First-principles data

LDA+SOC run on IrLaCa (space group P3m1), constrained to the SrLaIr lattice finished: theoretical energy gap = 0.00 eV
LAK run on Sn2CdAs2 (space group R-3m), shear strain of +1.5% between the [11-20] and [1-100] directions finished: density of states N(E) averaged over approximately E_F ± 0.2 eV = 0.262 states/eV per atom